Calculated properties

r2SCAN gives GaGe3Sr2 (space group Cm) an electrons per atom (filled shells, Ge 4p) of 3.1 and a band centre from the Fermi level (filled shells, Ge 4p) of -2.86 eV.
r2SCAN gives MgPt5Te (space group P4/mmm) an electrons per atom (filled shells, Pt 5d) of 9.1, a band centre from the Fermi level (filled shells, Pt 5d) of -3.48 eV, an electrons per atom (filled shells, Te 5s) of 1.7, a band centre from the Fermi level (filled shells, Te 5s) of -13.44 eV, an electrons per atom (filled shells, Te 5p) of 4.0 and a band centre from the Fermi level (filled shells, Te 5p) of -5.77 eV.
r2SCAN predicts that In3La6Pd (space group P21/m) has an electrons per atom (filled shells, La 5d) of 2.2, a band centre from the Fermi level (filled shells, La 5d) of -1.50 eV, an electrons per atom (filled shells, La 4f) of 0.1, a band centre from the Fermi level (filled shells, La 4f) of -1.11 eV, an electrons per atom (filled shells, Pd 4d) of 9.2 and a band centre from the Fermi level (filled shells, Pd 4d) of -3.23 eV.
r2SCAN+rVV10 gives AcBrCl2 (space group Pm) an electrons per atom (filled shells, Ac 6d) of 1.6, an electrons per atom (filled shells, Ac 5f) of 0.4, a band centre from the valence band top (filled shells, Ac 5f) of -1.46 eV, an electrons per atom (filled shells, Br 4p) of 5.3, a band centre from the valence band top (filled shells, Br 4p) of -0.96 eV and an electrons per atom (filled shells, Cl 3p) of 5.4.
r2SCAN gives Al4LaNi2Zn (space group Immm) an electrons per atom (filled shells, La 5d) of 2.3, a band centre from the Fermi level (filled shells, La 5d) of -2.28 eV, an electrons per atom (filled shells, La 4f) of 0.2, a band centre from the Fermi level (filled shells, La 4f) of -1.50 eV, an electrons per atom (filled shells, Ni 3d) of 8.9 and a band centre from the Fermi level (filled shells, Ni 3d) of -2.16 eV.
r2SCAN+rVV10 predicts that C32H32N2O3 (space group C2) has an electrons per atom (filled shells, C 2p) of 2.9, a band centre from the valence band top (filled shells, C 2p) of -4.88 eV, an electrons per atom (filled shells, H 1s) of 0.6, a band centre from the valence band top (filled shells, H 1s) of -6.15 eV, an electrons per atom (filled shells, O 2p) of 4.8 and a band centre from the valence band top (filled shells, O 2p) of -5.34 eV.
r2SCAN predicts that Rh2Zr (space group C2/m) has an electrons per atom (filled shells, Zr 4d) of 2.9, a band centre from the Fermi level (filled shells, Zr 4d) of -2.85 eV, an electrons per atom (filled shells, Rh 4d) of 8.3 and a band centre from the Fermi level (filled shells, Rh 4d) of -2.60 eV.
r2SCAN gives SrAgIn (space group Pnma) an electrons per atom (filled shells, Ag 4d) of 9.8, a band centre from the Fermi level (filled shells, Ag 4d) of -5.09 eV, an electrons per atom (filled shells, In 5s) of 1.5, a band centre from the Fermi level (filled shells, In 5s) of -5.43 eV, an electrons per atom (filled shells, In 5p) of 2.8 and a band centre from the Fermi level (filled shells, In 5p) of -1.87 eV.
r2SCAN+rVV10 predicts that BrCl2Cs2IPb (space group I4mm) has an electrons per atom (filled shells, Cs 5p) of 6.0, a band centre from the valence band top (filled shells, Cs 5p) of -7.63 eV, an electrons per atom (filled shells, Pb 6s) of 1.9, a band centre from the valence band top (filled shells, Pb 6s) of -6.59 eV, an electrons per atom (filled shells, Pb 6p) of 1.4 and an electrons per atom (filled shells, I 5p) of 5.6.
r2SCAN predicts that SiVZr (space group I4/mmm) has an electrons per atom (filled shells, Zr 4d) of 3.2, a band centre from the Fermi level (filled shells, Zr 4d) of -1.85 eV, an electrons per atom (filled shells, V 3d) of 3.9, a band centre from the Fermi level (filled shells, V 3d) of -1.54 eV, an electrons per atom (filled shells, Si 3p) of 3.1 and a band centre from the Fermi level (filled shells, Si 3p) of -2.88 eV.
r2SCAN gives BHfNiRu2 (space group P4/mmm) an electrons per atom (filled shells, Hf 5d) of 2.7, a band centre from the Fermi level (filled shells, Hf 5d) of -2.98 eV, an electrons per atom (filled shells, Ni 3d) of 8.8, a band centre from the Fermi level (filled shells, Ni 3d) of -2.50 eV, an electrons per atom (filled shells, Ru 4d) of 7.4 and a band centre from the Fermi level (filled shells, Ru 4d) of -2.86 eV.
r2SCAN gives BaIrO5 (space group P-1) an electrons per atom (filled shells, Ba 5p) of 5.9, a band centre from the valence band top (filled shells, Ba 5p) of -11.04 eV, an electrons per atom (filled shells, Ir 5d) of 5.7, a band centre from the valence band top (filled shells, Ir 5d) of -6.52 eV, an electrons per atom (filled shells, O 2p) of 4.8 and a band centre from the valence band top (filled shells, O 2p) of -3.05 eV.
r2SCAN+rVV10 predicts that Ge2InTe3Y6 (space group C2/m) has an electrons per atom (filled shells, Y 4d) of 2.0, a band centre from the Fermi level (filled shells, Y 4d) of -2.28 eV, an electrons per atom (filled shells, In 5s) of 1.3, a band centre from the Fermi level (filled shells, In 5s) of -5.30 eV, an electrons per atom (filled shells, In 5p) of 2.4 and a band centre from the Fermi level (filled shells, In 5p) of -0.97 eV.
r2SCAN+rVV10 predicts that Br6CsHfNa (space group P-31c) has an electrons per atom (filled shells, Cs 5p) of 6.0, a band centre from the valence band top (filled shells, Cs 5p) of -6.43 eV, an electrons per atom (filled shells, Hf 5d) of 2.5, an electrons per atom (filled shells, Br 4p) of 5.5 and a band centre from the valence band top (filled shells, Br 4p) of -1.11 eV.
r2SCAN gives GaPd3Sr2 (space group P63/mmc) an electrons per atom (filled shells, Pd 4d) of 9.5, a band centre from the Fermi level (filled shells, Pd 4d) of -3.03 eV, an electrons per atom (filled shells, Ga 4s) of 1.5, a band centre from the Fermi level (filled shells, Ga 4s) of -6.36 eV, an electrons per atom (filled shells, Ga 4p) of 2.4 and a band centre from the Fermi level (filled shells, Ga 4p) of -2.75 eV.
r2SCAN predicts that AgCr8Cu3Se16 (space group R3m) has an electrons per atom (filled shells, Ag 4d) of 9.7, a band centre from the Fermi level (filled shells, Ag 4d) of -4.01 eV, an electrons per atom (filled shells, Cu 3d) of 9.6, a band centre from the Fermi level (filled shells, Cu 3d) of -2.20 eV, an electrons per atom (filled shells, Cr 3d) of 4.8 and a band centre from the Fermi level (filled shells, Cr 3d) of -2.08 eV.
r2SCAN+rVV10 predicts that cesium bismuth telluride (space group C2/m) has an electrons per atom (filled shells, Cs 5p) of 6.0, a band centre from the valence band top (filled shells, Cs 5p) of -8.99 eV, an electrons per atom (filled shells, Bi 6s) of 2.0, a band centre from the valence band top (filled shells, Bi 6s) of -10.99 eV, an electrons per atom (filled shells, Bi 6p) of 2.7 and an electrons per atom (filled shells, Te 5s) of 1.9.
r2SCAN+U predicts that Br8Li2PbPu (space group P-1) has an electrons per atom (filled shells, Pb 6s) of 2.0, a band centre from the valence band top (filled shells, Pb 6s) of -6.35 eV, an electrons per atom (filled shells, Pb 6p) of 1.3, an electrons per atom (filled shells, Pu 6d) of 2.3, an electrons per atom (filled shells, Pu 5f) of 4.9 and a band centre from the valence band top (filled shells, Pu 5f) of -2.09 eV.
r2SCAN gives Nb3O9Pr (space group P21/c) an electrons per atom (filled shells, Pr 5d) of 1.1, a band centre from the valence band top (filled shells, Pr 5d) of -2.47 eV, an electrons per atom (filled shells, Nb 4d) of 2.5, a band centre from the valence band top (filled shells, Nb 4d) of -3.26 eV, an electrons per atom (filled shells, O 2p) of 4.8 and a band centre from the valence band top (filled shells, O 2p) of -1.89 eV.
r2SCAN+rVV10 gives BaEuZnTe3 (space group Cmcm) an electrons per atom (filled shells, Ba 5p) of 6.0, a band centre from the Fermi level (filled shells, Ba 5p) of -14.69 eV, an electrons per atom (filled shells, Eu 5d) of 1.6, an electrons per atom (filled shells, Eu 4f) of 6.9, a band centre from the Fermi level (filled shells, Eu 4f) of -0.16 eV and an electrons per atom (filled shells, Zn 3d) of 10.
r2SCAN+rVV10 predicts that C15H19NO2S (space group P-1) has an electrons per atom (filled shells, C 2p) of 2.9, a band centre from the valence band top (filled shells, C 2p) of -5.09 eV, an electrons per atom (filled shells, H 1s) of 0.7, a band centre from the valence band top (filled shells, H 1s) of -5.85 eV, an electrons per atom (filled shells, O 2p) of 4.8 and a band centre from the valence band top (filled shells, O 2p) of -4.05 eV.
r2SCAN predicts that BiMnIn2S6 (space group P-1) has an electrons per atom (filled shells, Bi 6s) of 2.0, a band centre from the valence band top (filled shells, Bi 6s) of -9.84 eV, an electrons per atom (filled shells, Bi 6p) of 2.1, an electrons per atom (filled shells, Mn 3d) of 5.2, a band centre from the valence band top (filled shells, Mn 3d) of -3.12 eV and an electrons per atom (filled shells, In 5s) of 0.9.
r2SCAN predicts that Y2CuZn3 (space group Pmm2) has an electrons per atom (filled shells, Y 4d) of 2.5, a band centre from the Fermi level (filled shells, Y 4d) of -1.95 eV, an electrons per atom (filled shells, Cu 3d) of 9.7, a band centre from the Fermi level (filled shells, Cu 3d) of -3.10 eV, an electrons per atom (filled shells, Zn 3d) of 9.9 and a band centre from the Fermi level (filled shells, Zn 3d) of -7.24 eV.
r2SCAN+rVV10 predicts that Cs5PtSb2 (space group R-3m) has an electrons per atom (filled shells, Cs 5p) of 5.9, a band centre from the Fermi level (filled shells, Cs 5p) of -10.20 eV, an electrons per atom (filled shells, Pt 5d) of 9.3, a band centre from the Fermi level (filled shells, Pt 5d) of -2.07 eV, an electrons per atom (filled shells, Sb 5s) of 1.8 and a band centre from the Fermi level (filled shells, Sb 5s) of -8.29 eV.